Computed values

* CaTiO3 [Cmcm], (010) surface, ending in O over Ti2O2, from the bulk band edges: HSE06 hybrid DFT E_vac − E_CBM 3.70 eV